According to rSCAN, NbS in P-6m2 (+0.75% biaxial strain in the (0001) plane) has a density of states N(E) averaged over approximately E_F ± 0.2 eV of 0.619 states/eV per atom and an average Fermi velocity of 5.604 10⁵ m/s.

According to mBEEF, trigonal RuTi2O6 in P312 ((0001) in-plane biaxial strain of -1.5%) has a density of states N(E) averaged over approximately E_F ± 0.2 eV of 0.283 states/eV per atom, a spin polarization near the Fermi level of -98.80 % and a largest single-site spin moment (m_max) of 1.337 μ_B.

At the PBEsol level, tetragonal BaCoSn3 in I4mm (strained +2.4% in shear between [110] and [001]) shows a density of states N(E) averaged over approximately E_F ± 0.2 eV of 0.490 states/eV per atom, an energy difference ΔE with respect to the unstrained lattice of 1.421 meV/atom and a shear stress of 0.773 GPa.

At the r2SCAN level, VO2(R) (strained +3.6% in shear between [110] and [001]) shows a density of states N(E) averaged over approximately E_F ± 0.2 eV of 0.462 states/eV per atom, a spin polarization near the Fermi level of 100 %, a largest single-site spin moment (m_max) of 1.121 μ_B, an energy difference ΔE with respect to the unstrained lattice of 5.163 meV/atom and a shear stress of 4.671 GPa.